DFT results

Within PET-OMAD-S (machine-learned potential), a neutral vacancy on the Hf sublattice ($\mathrm{V_{Hf}}$) in Hf$_{2}$AlN [R$\bar{3}$m, rhombohedral] (28-atom supercell, referenced to the pure elements) is found to have a formation energy E$_{f}$ of 2.63 eV.

A neutral In vacancy (10-fold site) in Au2AgIn2 [Pmmn] (30-atom cell, from the pure elements) was studied in vdW-DF-cx (remark: doubtful: it includes the strain energy of another functional's geometry), where its formation energy E$_{f}$ equals 1.57 eV.

A neutral vacancy on the Ti sublattice ($\mathrm{V_{Ti}}$) (site 2 of 3) in Ti$_{5}$In$_{6}$ [Immm, orthorhombic] (33-atom supercell, Ti-rich conditions) was studied in PBEsol, where its formation energy E$_{f}$ equals -0.56 eV.

A neutral vacancy on the Se sublattice ($\mathrm{V_{Se}}$) (site 3 of 3) in SnGeSSe$_{3}$ [C2/m, monoclinic] (24-atom supercell, referenced to the pure elements) was studied in vdW-DF-cx (remark: doubtful: it includes the strain energy of another functional's geometry), where its formation energy E$_{f}$ equals 0.80 eV.

Neutral antisite Au on the La sublattice ($\mathrm{Au_{La}}$) in Ba$_{3}$LaAu$_{4}$ [P4/mmm, tetragonal] (32-atom supercell, referenced to the pure elements) was studied in vdW-DF (remark: doubtful: it includes the strain energy of another functional's geometry), where its formation energy E$_{f}$ equals 1.16 eV.

A neutral vacancy on the Ba sublattice ($\mathrm{V_{Ba}}$) (site 2 of 2) in Ba$_{2}$NiP [R3m, rhombohedral] (28-atom supercell, referenced to the pure elements) was studied in PBEsol, where its formation energy E$_{f}$ equals 1.87 eV.

Within LDA, a neutral vacancy on the Ni sublattice ($\mathrm{v_{Ni}}$) (12-fold site) in VNi$_{5}$In [P4/mmm, tetragonal] (28-atom supercell, referenced to the pure elements) (remark: doubtful: it includes the strain energy of another functional's geometry) is found to have a formation energy E$_{f}$ of 2.25 eV.

A neutral vacancy on the Cu sublattice ($\mathrm{V_{Cu}}$) in Sr$_{2}$UCu$_{2}$S$_{5}$ [C2/m, monoclinic] (30-atom supercell, referenced to the pure elements) was studied in PBEsol, where its formation energy E$_{f}$ equals 0.06 eV.